First-principles data

Within HSE06 with spin-orbit coupling where it matters, over all directions, InAlN2 [Pna2_1, No. 33] is found to have a mean electron effective mass of 0.24 m_e.
MgZn3Se4 [I-42m, No. 121] was studied in HSE06 with spin-orbit coupling where it matters, over all directions, where its mean electron effective mass equals 0.16 m_e.
Ge8Te7Se [R3m, No. 160] was studied in HSE06 with spin-orbit coupling where it matters, over all directions, where its mean electron effective mass equals 0.23 m_e.
Within HSE06 with spin-orbit coupling where it matters, over all directions, Pb5Te4Se [I4/mmm, No. 139] is found to have a mean electron effective mass of 0.05 m_e.
Within HSE06 with spin-orbit coupling where it matters, over all directions, Ga2GeSe [I-42d, No. 122] is found to have a mean electron effective mass of 0.07 m_e.